a single gas-phase pair of neutral Sc and Mn atoms (lowest state found, impact parameter b = 0, vs. Ecm) was studied in scalar-relativistic LDA (remark: not checked against measurements), where its distance of closest approach r0 at E = 1000 eV equals 0.4982 Å and its distance of closest approach r0 at E = 3000 eV equals 0.3333 Å. Within scalar-relativistic r2SCAN, a single gas-phase pair of neutral Si and W atoms (lowest state found, impact parameter b = 0, vs. Ecm) (remark: not checked against measurements; lacks spin-orbit coupling, which matters here) is found to have a distance of closest approach r0 at E = 1 eV of 1.750 Å, a distance of closest approach r0 at E = 3 eV of 1.673 Å, a distance of closest approach r0 at E = 10 eV of 1.511 Å, a distance of closest approach r0 at E = 30 eV of 1.299 Å and a distance of closest approach r0 at E = 100 eV of 1.035 Å. Within scalar-relativistic PBE0, a single gas-phase pair of neutral Be and Tc atoms (lowest state found, impact parameter b = 0, vs. Ecm) (remark: not checked against measurements) is found to have a distance of closest approach r0 at E = 1000 eV of 0.3538 Å and a distance of closest approach r0 at E = 3000 eV of 0.2133 Å. a single gas-phase pair of neutral Co and In atoms (lowest state found, impact parameter b = 0, vs. Ecm) was studied in scalar-relativistic PBE0 (remark: not checked against measurements), where its distance of closest approach r0 at E = 1 eV equals 1.958 Å, its distance of closest approach r0 at E = 3 eV equals 1.832 Å, its distance of closest approach r0 at E = 10 eV equals 1.610 Å, its distance of closest approach r0 at E = 30 eV equals 1.369 Å, its distance of closest approach r0 at E = 100 eV equals 1.095 Å and its distance of closest approach r0 at E = 300 eV equals 0.846 Å. an isolated pair of neutral Zr and Ru atoms (lowest electronic state found, head-on collision, by centre-of-mass energy) was studied in scalar-relativistic CCSD(T) (remark: not checked against measurements), where its distance of closest approach r0 at E = 300 eV equals 0.902 Å and its distance of closest approach r0 at E = 1000 eV equals 0.671 Å. an isolated pair of neutral Ne and Mn atoms (lowest electronic state found, head-on collision, by centre-of-mass energy) was studied in scalar-relativistic MP2 (remark: not checked against measurements), where its distance of closest approach r0 at E = 1 eV equals 2.032 Å, its distance of closest approach r0 at E = 3 eV equals 1.667 Å, its distance of closest approach r0 at E = 10 eV equals 1.363 Å, its distance of closest approach r0 at E = 30 eV equals 1.105 Å, its distance of closest approach r0 at E = 100 eV equals 0.820 Å and its distance of closest approach r0 at E = 300 eV equals 0.587 Å. Within scalar-relativistic MP2, a single gas-phase pair of neutral N and Al atoms (lowest state found, impact parameter b = 0, vs. Ecm) (remark: not checked against measurements) is found to have a distance of closest approach r0 at E = 1000 eV of 0.2974 Å and a distance of closest approach r0 at E = 3000 eV of 0.1675 Å. a single gas-phase pair of neutral Ag and Os atoms (lowest state found, impact parameter b = 0, vs. Ecm) was studied in scalar-relativistic MP2 (remark: not checked against measurements; lacks spin-orbit coupling, which matters here), where its distance of closest approach r0 at E = 1 eV equals 2.062 Å, its distance of closest approach r0 at E = 3 eV equals 1.943 Å, its distance of closest approach r0 at E = 10 eV equals 1.730 Å, its distance of closest approach r0 at E = 30 eV equals 1.479 Å and its distance of closest approach r0 at E = 100 eV equals 1.208 Å. a single gas-phase pair of neutral Ga and Sb atoms (lowest state found, impact parameter b = 0, vs. Ecm) was studied in scalar-relativistic CCSD(T) (remark: not checked against measurements), where its distance of closest approach r0 at E = 1 eV equals 1.955 Å, its distance of closest approach r0 at E = 3 eV equals 1.830 Å, its distance of closest approach r0 at E = 10 eV equals 1.619 Å, its distance of closest approach r0 at E = 30 eV equals 1.381 Å, its distance of closest approach r0 at E = 100 eV equals 1.113 Å and its distance of closest approach r0 at E = 300 eV equals 0.887 Å. a single gas-phase pair of neutral Fe and Pd atoms (lowest state found, impact parameter b = 0, vs. Ecm) was studied in scalar-relativistic MP2 (remark: not checked against measurements; less sure, as one determinant describes the pair poorly; far from CCSD(T), as second order isn't enough), where its distance of closest approach r0 at E = 10 eV equals 1.499 Å. Within scalar-relativistic MP2, a single gas-phase pair of neutral Ga and Sn atoms (lowest state found, impact parameter b = 0, vs. Ecm) (remark: not checked against measurements) is found to have a distance of closest approach r0 at E = 1 eV of 1.950 Å, a distance of closest approach r0 at E = 3 eV of 1.827 Å, a distance of closest approach r0 at E = 10 eV of 1.618 Å, a distance of closest approach r0 at E = 30 eV of 1.378 Å, a distance of closest approach r0 at E = 100 eV of 1.113 Å and a distance of closest approach r0 at E = 300 eV of 0.886 Å. an isolated pair of neutral Mg and Zr atoms (lowest electronic state found, head-on collision, by centre-of-mass energy) was studied in scalar-relativistic ωB97M-V (remark: not checked against measurements), where its distance of closest approach r0 at E = 1 eV equals 2.324 Å, its distance of closest approach r0 at E = 3 eV equals 2.019 Å, its distance of closest approach r0 at E = 10 eV equals 1.623 Å, its distance of closest approach r0 at E = 30 eV equals 1.315 Å, its distance of closest approach r0 at E = 100 eV equals 0.995 Å and its distance of closest approach r0 at E = 300 eV equals 0.718 Å.